First-principles data

1. TaW3Cu2 (space group Cmmm), +1.5% uniaxial strain along [010]: DFT-r2SCAN lattice constant a 3.233 Å, lattice constant b 4.338 Å, lattice constant c 12.85 Å, density 15.84 g/cm³, mean distance to the nearest neighbour 2.645 Å, shortest distance from Cu to its first shell of neighbours 2.620 Å